{"compound": "ATS-SiO₂ (355 K, 1 bar)", "method": "PBE-D3(BJ)", "energy relative to quartz [kJ/mol per T]": 10.2}
{"compound": "AlPO₄ with the CAN topology at 365 K and 8 bar", "method": "PBE-D3(BJ)", "energy relative to quartz [kJ/mol per T]": 10.4}
{"compound": "STF-type SiGeO₄ (325 K, 8 bar)", "method": "PBE-D3(BJ)", "energy relative to quartz [kJ/mol per T]": 17.8}
{"compound": "ATS-GeO₂ (265 K, 8 bar)", "method": "PBE-D3(BJ)", "energy relative to quartz [kJ/mol per T]": 13.8}